DFT results

At the rev-vdW-DF2 level, the band of the symmetric C-H stretch of CH3 bonded to Si (2 modes per cell) at the reacting site after the step O-H* + SiMe3(OEt) → O-SiMe2(OEt)* + CH4 on α-cristobalite SiO2(101) with 4.9 single silanols per nm² (1.6 nm² cell) (remark: not checked against measurements; the product may have lower forms) shows an infrared intensity (per cell, field normal to the surface) of 4.0 km/mol.